Calculated properties

1. intermetallic Mn5Fe2Pt3 (P4/mmm), lattice parameters set to Mn5Fe2Ni3 values: r²SCAN net magnetic moment 2.07 μB/atom